Computed values

With HISS+SOC, we obtain for PtPdAgSb (F-43m, cubic) a N(E) within ~0.2 eV of E_F of 0.389 states/eV per atom and a Fermi-surface average of v_F of 8.286 10⁵ m/s.

Calculations on A15 Mo3Sn (Pm-3n, cubic) (-0.8% (110) biaxial strain) with PBEsol yield a N(E) within ~0.2 eV of E_F of 0.591 states/eV per atom, an energy relative to the unstrained structure of 2.640 meV per atom and an average in-plane stress (σ_xx + σ_yy)/2 (tensile > 0) of -3.293 GPa.

With PBEsol, we obtain for Ni3Sb (Pm-3m, cubic) a N(E) within ~0.2 eV of E_F of 0.890 states/eV per atom, a Fermi-surface average of v_F of 2.741 10⁵ m/s, a ħω_p (directional average) of 4.167 eV and an orientationally averaged ρλ figure of merit of 8.471 10⁻¹⁶ Ω m².

Calculations on HfMo2SiC4 (P3m1) (on the lattice of TiMo2SiC4) with r²SCAN yield a N(E) within ~0.2 eV of E_F of 0.193 states/eV per atom.